Computed values

| Formula | Case | Method | Remark | Ga 2p3/2 core ionization energy (relative to the vacuum level of the surface with no adsorbate, calibrated using one experimental peak) [eV] |
|---|---|---|---|---|
| non-crystalline InGaZnO4 carrying 6.9 OH per nm² of surface | surface Ga atom (bonded to 3 O, and to C of the adsorbate; 2.2 Å below the adsorbate-free surface's top heavy atom) beside intact adsorbed CO, θ = 0.86 nm⁻² | PBEsol ΔSCF on r2SCAN+rVV10 geometries | its lab check passed, but had no case like this; one small patch, and a learned potential made the glass; the surface is metastable, as it has a lower form; its calibration, in a metal, may not carry over; at best metastable, as a reacted form is lower; a bond of the surface opens | 1121.82 |